DFT results

Task: estimate the r²SCAN+rVV10 result for P-4m2 AlGaAs2(112) [zincblende (110)] with a Pnma PtSi(101) overlayer (remark: this method failed a lab check: work of separation).
Answer: W_sep 1.64 J/m2

Q: What does r²SCAN+rVV10 with HSE06 band edges give for the Pm-3m NiAl(110)/Cmcm Ta3N5(001) interface (remark: this method failed a lab check: a barrier's change between two metals on one substrate)?
A: The electron Schottky barrier is 0.47 eV and the hole Schottky barrier is 1.76 eV.

Task: estimate the r²SCAN+rVV10 result for F-43m GaP(110) with a Fd-3m ZrW2(110) overlayer (remark: this method failed a lab check: work of separation).
Answer: W_sep 3.68 J/m2

Task: estimate the r2SCAN result for a ZrN/GaSb(110) Schottky contact.
Answer: interfacial energy γ 1.12 J/m2

Task: estimate the r²SCAN+rVV10 result for P42/n Ag4SiO4(101) with a Pm-3m TiRe(111) overlayer (remark: this method failed a lab check: work of separation).
Answer: W_sep 3.89 J/m2

Q: What does a dielectric-dependent hybrid + SOC give for the junction between Ba0.5Sr0.5Hf0.25Ti0.75O3 and SrSnO3, (001) orientation, at the in-plane lattice constant of GdScO3?
A: The barrier height for holes going from Ba0.5Sr0.5Hf0.25Ti0.75O3 to SrSnO3 is 0.775 eV, the calculated energy gap of Ba0.5Sr0.5Hf0.25Ti0.75O3 is 3.564 eV and the calculated energy gap of SrSnO3 is 4.499 eV.

Q: What does a dielectric-dependent hybrid + SOC give for the junction between LaGaO3 and AgSbO3, (001) orientation, at the in-plane lattice constant of AgSbO3 (remark: this method failed a lab check: barrier for electrons)?
A: The barrier height for electrons going from LaGaO3 to AgSbO3 is -3.990 eV.

Q: What does r2SCAN give for a VNi2Ga/ZnO(000-1) Schottky contact?
A: The interfacial energy γ is 0.42 J/m2.

Q: What does r²SCAN with HSE06 band edges give for crystalline IrRu on an a-Al2O3 substrate, with 7 O/nm² at the interface (remark: a learned potential made the glass; doubtful)?
A: The hole Schottky barrier is 2.257 eV.

Task: estimate the r²SCAN with HSE06 band edges result for a W5Si3/Si(111) Schottky contact, with H segregated at the interface (remark: this method failed its lab check).
Answer: electron Schottky barrier 0.43 eV and hole Schottky barrier 0.69 eV

Q: What does r2SCAN give for a Ti5Si3/GaAs(001) Schottky contact?
A: The interfacial energy γ is 0.53 J/m2.

Q: What does HSE06 give for Al substituting for Ge at the NiGe(010)/Ge(001) interface (2D concentration of 1.55×10¹⁴ atoms per cm²) (remark: a coarse k-mesh; a lone dopant may differ; an idealized interface; the same calculation in r2SCAN failed its lab check)?
A: The change in electron barrier height upon doping is 0.02 eV.

Task: estimate the r²SCAN+rVV10 result for P-1 HfZrO4(001) [baddeleyite (001)] with a P21/m ZrS3(001) overlayer.
Answer: W_sep 0.33 J/m2, shortest interatomic distance across the interface 3.01 Å and interface dipole -0.44 eV

Q: What does r²SCAN+rVV10 give for Pd(111) on GeO2(110) (rutile structure) (remark: this method failed a lab check: a work of adhesion's change between two substrates)?
A: The W_sep is 1.19 J/m2, the work of adhesion (capped at twice the metal surface energy) is 1.19 J/m2 and the wetting angle is 112 deg.

Q: What does a dielectric-dependent hybrid + SOC give for the junction between β-Al0.75Ga1.25O3 and β-Al0.75In0.25GaO3, (−201) orientation, at the in-plane lattice constant of β-Ga2O3 (remark: this method failed a lab check: barrier for holes)?
A: The barrier height for holes going from β-Al0.75Ga1.25O3 to β-Al0.75In0.25GaO3 is -0.159 eV.

Q: What does r²SCAN+rVV10 give for the YPO4(100)/Ru(0001) interface?
A: The vertical distance across the interface is 2.14 Å.